First-principles data

- HP3-silicon(IV) sulfide: HSE06@PBE calculated band gap E_g 4.3 eV
- (11-20)-oriented rhombohedral GaVC2 surface in #160, 9.8 Å film: PBEsol calculated band gap E_g 0.6 eV